Computed values

AsMgPSn (I212121) by Boltzmann equation in r²SCAN+rVV10 -> relative coherence contribution to the lattice thermal conductivity at 300 K (BTE, r2SCAN) 0.64 %, ratio of the largest to the smallest principal lattice thermal conductivity at 300 K in r2SCAN with van der Waals interactions 1.07, minimum over directions of the lattice thermal conductivity (LTC) at 300 K using r²SCAN with a dispersion correction 12.28 W/(m·K), mean phonon Γ/ω (r2SCAN+vdW, 300 K) 0.8 %, r2SCAN BTE lattice thermal conductivity at 300 K, averaged over x, y and z 12.75 W/(m·K)
cubic EuF2 by Boltzmann equation in r²SCAN -> relative coherence contribution to the lattice thermal conductivity at 300 K (BTE, r2SCAN) 2.57 %, mean relative phonon linewidth at 300 K (BTE, r2SCAN) 3.43 %
AsLiO4Zn (Imma) by Boltzmann equation in r²SCAN -> relative coherence contribution to the lattice thermal conductivity at 300 K (BTE, r2SCAN) 7.02 %, ratio of the largest to the smallest principal lattice thermal conductivity at 300 K calculated with r2SCAN 1.47, smallest principal value of the lattice thermal conductivity tensor at 300 K calculated with the r²SCAN functional 6.94 W/(m·K), mean relative phonon linewidth at 300 K (r2SCAN) 2.6 %, r2SCAN BTE lattice thermal conductivity at 300 K, averaged over x, y and z 8.04 W/(m·K)
Cd3S2Te (Fdd2) by Boltzmann equation in r²SCAN+rVV10 -> relative coherence contribution to the lattice thermal conductivity at 300 K (BTE, r2SCAN) 7.31 %, anisotropy factor κ_lat(max)/κ_lat(min) at T = 300 K from the BTE with the r2SCAN meta-GGA 1.12, lattice thermal conductivity along the least conductive direction at 300 K (BTE, r2SCAN) 2.39 W/(m·K), mean relative phonon linewidth at 300 K (BTE, r2SCAN) 1.82 %, r2SCAN BTE lattice thermal conductivity at 300 K, averaged over x, y and z 2.56 W/(m·K)
AcN (P63mc) by Boltzmann equation in r²SCAN -> relative coherence contribution to the lattice thermal conductivity at 300 K (BTE, r2SCAN) 0.19 %, anisotropy factor κ_lat(max)/κ_lat(min) at T = 300 K from the BTE with the r2SCAN meta-GGA 1.33, lattice thermal conductivity along the least conductive direction at 300 K (BTE, r2SCAN) 23.77 W/(m·K), mean relative phonon linewidth at 300 K (BTE, r2SCAN) 0.73 %, lattice thermal conductivity (κxx + κyy + κzz)/3 at 300 K in r2SCAN 26.4 W/(m·K)
CoO6Y3 (Cmc21) by Boltzmann equation in r²SCAN -> relative coherence contribution to the lattice thermal conductivity at 300 K (BTE, r2SCAN) 12.75 %, mean relative phonon linewidth at 300 K (r2SCAN) 2.6 %
Zr3AuS (Cmcm) by Boltzmann equation in r²SCAN+rVV10 -> relative coherence contribution to the lattice thermal conductivity at 300 K (BTE, r2SCAN) 5.10 %, mean relative phonon linewidth at 300 K (BTE, r2SCAN) 1.78 %
CdS4Zn3 (P-43m) by Boltzmann equation in r²SCAN -> relative coherence contribution to the lattice thermal conductivity at 300 K (BTE, r2SCAN) 1.22 %, anisotropy factor κ_lat(max)/κ_lat(min) at T = 300 K from the BTE with the r2SCAN meta-GGA 1.00, lattice thermal conductivity along the least conductive direction at 300 K (BTE, r2SCAN) 14.98 W/(m·K), mean relative phonon linewidth at 300 K (BTE, r2SCAN) 1.48 %, lattice thermal conductivity (κxx + κyy + κzz)/3 at 300 K in r2SCAN 15.0 W/(m·K)
Ag2In2S3Te (C2) by Boltzmann equation in r²SCAN -> relative coherence contribution to the lattice thermal conductivity at 300 K (BTE, r2SCAN) 11.88 %, ratio of the largest to the smallest principal lattice thermal conductivity at 300 K calculated with r2SCAN 1.4, smallest principal value of the lattice thermal conductivity tensor at 300 K calculated with the r²SCAN functional 0.67 W/(m·K), mean relative phonon linewidth at 300 K (r2SCAN) 4.3 %, r2SCAN BTE lattice thermal conductivity at 300 K, averaged over x, y and z 0.79 W/(m·K)
S2Sb (C2/m) by Boltzmann equation in r²SCAN+rVV10 -> relative coherence contribution to the lattice thermal conductivity at 300 K (BTE, r2SCAN) 16.26 %, mean relative phonon linewidth at 300 K (BTE, r2SCAN) 6.67 %, direction-averaged lattice thermal conductivity κL at 300 K from dispersion-corrected r2SCAN 1.78 W/(m·K)
AgInS5Zn3 (P1) by Boltzmann equation in r²SCAN -> relative coherence contribution to the lattice thermal conductivity at 300 K (BTE, r2SCAN) 3.92 %, ratio of the largest to the smallest principal lattice thermal conductivity at 300 K calculated with r2SCAN 1.19, smallest principal value of the lattice thermal conductivity tensor at 300 K calculated with the r²SCAN functional 3.62 W/(m·K), mean relative phonon linewidth at 300 K (r2SCAN) 1.8 %, r2SCAN BTE lattice thermal conductivity at 300 K, averaged over x, y and z 3.89 W/(m·K)
Ga2SbSe4 (P4/nnc) by Boltzmann equation in r²SCAN+rVV10 -> relative coherence contribution to the lattice thermal conductivity at 300 K (BTE, r2SCAN) 6.37 %, anisotropy factor κ_lat(max)/κ_lat(min) at T = 300 K from the BTE with the r2SCAN meta-GGA 2.05, lattice thermal conductivity along the least conductive direction at 300 K (BTE, r2SCAN) 1.88 W/(m·K), mean relative phonon linewidth at 300 K (BTE, r2SCAN) 1.47 %, r2SCAN BTE lattice thermal conductivity at 300 K, averaged over x, y and z 2.55 W/(m·K)
Cu3TaSe3S (R3m) by Boltzmann equation in r²SCAN -> relative coherence contribution to the lattice thermal conductivity at 300 K (BTE, r2SCAN) 1.26 %, anisotropy factor κ_lat(max)/κ_lat(min) at T = 300 K from the BTE with the r2SCAN meta-GGA 1.07, lattice thermal conductivity along the least conductive direction at 300 K (BTE, r2SCAN) 4.92 W/(m·K), mean relative phonon linewidth at 300 K (BTE, r2SCAN) 1.86 %, lattice thermal conductivity (κxx + κyy + κzz)/3 at 300 K in r2SCAN 5.14 W/(m·K)
CdI2-type S2Si by Boltzmann equation in r²SCAN+rVV10 -> relative coherence contribution to the lattice thermal conductivity at 300 K (BTE, r2SCAN) 0.57 %, anisotropy factor κ_lat(max)/κ_lat(min) at T = 300 K from the BTE with the r2SCAN meta-GGA 12.25, lattice thermal conductivity along the least conductive direction at 300 K (BTE, r2SCAN) 2.90 W/(m·K), mean relative phonon linewidth at 300 K (BTE, r2SCAN) 1.03 %, direction-averaged lattice thermal conductivity κL at 300 K from dispersion-corrected r2SCAN 24.65 W/(m·K)
As3OSr3Ta (Pnma) by Boltzmann equation in r²SCAN -> relative coherence contribution to the lattice thermal conductivity at 300 K (BTE, r2SCAN) 5.19 %, ratio of the largest to the smallest principal lattice thermal conductivity at 300 K calculated with r2SCAN 2.16, smallest principal value of the lattice thermal conductivity tensor at 300 K calculated with the r²SCAN functional 1.88 W/(m·K), mean relative phonon linewidth at 300 K (r2SCAN) 1.2 %, r2SCAN BTE lattice thermal conductivity at 300 K, averaged over x, y and z 3.14 W/(m·K)
C3La2N6 (C2/m) by Boltzmann equation in r²SCAN -> relative coherence contribution to the lattice thermal conductivity at 300 K (BTE, r2SCAN) 4.60 %, ratio of the largest to the smallest principal lattice thermal conductivity at 300 K calculated with r2SCAN 2.24, smallest principal value of the lattice thermal conductivity tensor at 300 K calculated with the r²SCAN functional 3.42 W/(m·K), mean relative phonon linewidth at 300 K (r2SCAN) 3.0 %, r2SCAN BTE lattice thermal conductivity at 300 K, averaged over x, y and z 5.15 W/(m·K)
DyKO2 (R-3m) by Boltzmann equation in r²SCAN -> relative coherence contribution to the lattice thermal conductivity at 300 K (BTE, r2SCAN) 1.58 %, anisotropy factor κ_lat(max)/κ_lat(min) at T = 300 K from the BTE with the r2SCAN meta-GGA 2.94, lattice thermal conductivity along the least conductive direction at 300 K (BTE, r2SCAN) 4.03 W/(m·K), mean relative phonon linewidth at 300 K (BTE, r2SCAN) 2.01 %, lattice thermal conductivity (κxx + κyy + κzz)/3 at 300 K in r2SCAN 9.22 W/(m·K)
BaZn(CO3)F2 (P63/m) by Boltzmann equation in r²SCAN -> relative coherence contribution to the lattice thermal conductivity at 300 K (BTE, r2SCAN) 15.22 %, anisotropy factor κ_lat(max)/κ_lat(min) at T = 300 K from the BTE with the r2SCAN meta-GGA 1.08, lattice thermal conductivity along the least conductive direction at 300 K (BTE, r2SCAN) 1.83 W/(m·K), mean relative phonon linewidth at 300 K (BTE, r2SCAN) 4.24 %, r2SCAN BTE lattice thermal conductivity at 300 K, averaged over x, y and z 1.88 W/(m·K)
chalcopyrite As2SiZn (I-42d) by Boltzmann equation in r²SCAN -> relative coherence contribution to the lattice thermal conductivity at 300 K (BTE, r2SCAN) 0.71 %, anisotropy factor κ_lat(max)/κ_lat(min) at T = 300 K from the BTE with the r2SCAN meta-GGA 1.08, lattice thermal conductivity along the least conductive direction at 300 K (BTE, r2SCAN) 20.80 W/(m·K), mean relative phonon linewidth at 300 K (BTE, r2SCAN) 0.46 %, lattice thermal conductivity (κxx + κyy + κzz)/3 at 300 K in r2SCAN 21.98 W/(m·K); vs observed: thermal conductivity 14 W/(m K) (298 K)
O5SiZn2 (Imm2) by Boltzmann equation in r²SCAN -> relative coherence contribution to the lattice thermal conductivity at 300 K (BTE, r2SCAN) 3.79 %, ratio of the largest to the smallest principal lattice thermal conductivity at 300 K calculated with r2SCAN 1.29, smallest principal value of the lattice thermal conductivity tensor at 300 K calculated with the r²SCAN functional 5.82 W/(m·K), mean relative phonon linewidth at 300 K (r2SCAN) 2.3 %, r2SCAN BTE lattice thermal conductivity at 300 K, averaged over x, y and z 6.83 W/(m·K)
La4O4S2Se (Amm2) by Boltzmann equation in r²SCAN -> relative coherence contribution to the lattice thermal conductivity at 300 K (BTE, r2SCAN) 3.02 %, anisotropy factor κ_lat(max)/κ_lat(min) at T = 300 K from the BTE with the r2SCAN meta-GGA 2.07, lattice thermal conductivity along the least conductive direction at 300 K (BTE, r2SCAN) 3.87 W/(m·K), mean relative phonon linewidth at 300 K (r2SCAN) 1.7 %, lattice thermal conductivity (κxx + κyy + κzz)/3 at 300 K in r2SCAN 6.28 W/(m·K)
As2BaO12W2 (P21/c) by Boltzmann equation in r²SCAN -> relative coherence contribution to the lattice thermal conductivity at 300 K (BTE, r2SCAN) 12.31 %, anisotropy factor κ_lat(max)/κ_lat(min) at T = 300 K from the BTE with the r2SCAN meta-GGA 2.11, lattice thermal conductivity along the least conductive direction at 300 K (BTE, r2SCAN) 1.59 W/(m·K), mean relative phonon linewidth at 300 K (BTE, r2SCAN) 1.98 %, lattice thermal conductivity (κxx + κyy + κzz)/3 at 300 K in r2SCAN 2.27 W/(m·K)
Al2GeS (I-42d) by Boltzmann equation in r²SCAN -> relative coherence contribution to the lattice thermal conductivity at 300 K (BTE, r2SCAN) 1.40 %, ratio of the largest to the smallest principal lattice thermal conductivity at 300 K calculated with r2SCAN 1.07, smallest principal value of the lattice thermal conductivity tensor at 300 K calculated with the r²SCAN functional 16.33 W/(m·K), mean relative phonon linewidth at 300 K (r2SCAN) 0.7 %, r2SCAN BTE lattice thermal conductivity at 300 K, averaged over x, y and z 16.71 W/(m·K)
FLaO3Si (P-62c) by Boltzmann equation in r²SCAN -> relative coherence contribution to the lattice thermal conductivity at 300 K (BTE, r2SCAN) 20.44 %, anisotropy factor κ_lat(max)/κ_lat(min) at T = 300 K from the BTE with the r2SCAN meta-GGA 1.06, lattice thermal conductivity along the least conductive direction at 300 K (BTE, r2SCAN) 1.94 W/(m·K), mean relative phonon linewidth at 300 K (BTE, r2SCAN) 2.13 %, lattice thermal conductivity (κxx + κyy + κzz)/3 at 300 K in r2SCAN 2.02 W/(m·K)